Simulation summary

According to PET-OMAD-S (machine-learned potential), a nanosheet of ordered Sb2Te1.75S1.25 has an alloy formation energy referenced to the corresponding Sb2Te3 and Sb2S3 sheets of 33.09 meV/atom.